DFT results

According to a learned potential, harmonic, on a structure that the potential relaxed and DFT didn't, Fe2IrSi [F-43m] has a lowest optical phonon at Γ (negative if imaginary) by a learned potential of 207 cm⁻¹, a highest phonon at Γ without the LO shift by a learned potential of 297 cm⁻¹, a lowest phonon among the waves that double the cell (negative if imaginary) by a learned potential of 86 cm⁻¹, a most imaginary phonon (negative, or 0 if there is none) by a learned potential of 0 cm⁻¹, a top of the phonon spectrum by a learned potential of 337 cm⁻¹ and a mean phonon frequency by a learned potential of 213 cm⁻¹.
According to PET-OMat, harmonic (on a structure that the potential relaxed and DFT didn't), Rb2FeO(PO4) [Cc] has a lowest optical phonon at Γ (negative if imaginary) by a learned potential of 28 cm⁻¹, a highest phonon at Γ without the LO shift by a learned potential of 1101 cm⁻¹, a lowest phonon among the waves that double the cell (negative if imaginary) by a learned potential of -33 cm⁻¹, a most imaginary phonon (negative, or 0 if there is none) by a learned potential of -33 cm⁻¹ and a top of the phonon spectrum by a learned potential of 1128 cm⁻¹.
At the PET-MAD, harmonic (on a structure that the potential relaxed and DFT didn't) level, BeCrO4 (beryllium chromate) [I-4] shows a lowest optical phonon at Γ (negative if imaginary) by a learned potential of 124 cm⁻¹, a highest phonon at Γ without the LO shift by a learned potential of 966 cm⁻¹, a lowest phonon among the waves that double the cell (negative if imaginary) by a learned potential of 31 cm⁻¹, a most imaginary phonon (negative, or 0 if there is none) by a learned potential of 0 cm⁻¹, a top of the phonon spectrum by a learned potential of 1054 cm⁻¹ and a mean phonon frequency by a learned potential of 478 cm⁻¹.
According to PET-OMat, harmonic, on a structure that the potential relaxed and DFT didn't, Li3Fe5Mo2O10 [P-1] has a lowest optical phonon at Γ (negative if imaginary) by a learned potential of 106 cm⁻¹, a highest phonon at Γ without the LO shift by a learned potential of 640 cm⁻¹, a lowest phonon among the waves that double the cell (negative if imaginary) by a learned potential of 62 cm⁻¹, a most imaginary phonon (negative, or 0 if there is none) by a learned potential of 0 cm⁻¹, a top of the phonon spectrum by a learned potential of 641 cm⁻¹ and a mean phonon frequency by a learned potential of 302 cm⁻¹.
At the a learned potential, harmonic, on a structure that the potential relaxed and DFT didn't level, BaCa2Br6 [Pnma] shows a lowest optical phonon at Γ (negative if imaginary) by a learned potential of 24 cm⁻¹, a highest phonon at Γ without the LO shift by a learned potential of 241 cm⁻¹, a lowest phonon among the waves that double the cell (negative if imaginary) by a learned potential of 15 cm⁻¹, a most imaginary phonon (negative, or 0 if there is none) by a learned potential of 0 cm⁻¹, a top of the phonon spectrum by a learned potential of 256 cm⁻¹ and a mean phonon frequency by a learned potential of 110 cm⁻¹.
At the PET-MAD, harmonic (on a structure that the potential relaxed and DFT didn't) level, Rb3KHgSe3 [P31c] shows a lowest optical phonon at Γ (negative if imaginary) by a learned potential of -22 cm⁻¹, a highest phonon at Γ without the LO shift by a learned potential of 180 cm⁻¹, a lowest phonon among the waves that double the cell (negative if imaginary) by a learned potential of -18 cm⁻¹, a most imaginary phonon (negative, or 0 if there is none) by a learned potential of -22 cm⁻¹ and a top of the phonon spectrum by a learned potential of 193 cm⁻¹.
According to PET-OMat, harmonic (on a structure that the potential relaxed and DFT didn't), MnMo2O7 [R-3] has a lowest optical phonon at Γ (negative if imaginary) by a learned potential of 52 cm⁻¹, a highest phonon at Γ without the LO shift by a learned potential of 896 cm⁻¹, a lowest phonon among the waves that double the cell (negative if imaginary) by a learned potential of 20 cm⁻¹, a most imaginary phonon (negative, or 0 if there is none) by a learned potential of 0 cm⁻¹, a top of the phonon spectrum by a learned potential of 929 cm⁻¹ and a mean phonon frequency by a learned potential of 346 cm⁻¹.
At the a learned potential, harmonic, on a structure that the potential relaxed and DFT didn't level, RbVF3 [Pm-3m] (element: V) shows a lowest optical phonon at Γ (negative if imaginary) by a learned potential of 121 cm⁻¹, a highest phonon at Γ without the LO shift by a learned potential of 464 cm⁻¹, a lowest phonon among the waves that double the cell (negative if imaginary) by a learned potential of 84 cm⁻¹, a most imaginary phonon (negative, or 0 if there is none) by a learned potential of 0 cm⁻¹, a top of the phonon spectrum by a learned potential of 523 cm⁻¹ and a mean phonon frequency by a learned potential of 234 cm⁻¹.